DFT results

1. monoclinic ZrO2 (P21/c), Al on Zr's site next to La on Zr's site, charge -2, atom: Zr with 7 O at 2.07 to 2.33 Å, 3.3 Å from the defect: HSE06 ΔSCF on r²SCAN geometries (remark: such values missed their lab check, which had only other elements) binding-energy shift of the Zr 3d photoemission peak from its position in the defect-free material -0.70 eV